Calculated properties

Stillinger-Weber (force field) run on ordered Cd0.5Hg0.5Te (R3m, no. 160) finished: volume = 33.8 Å³ per atom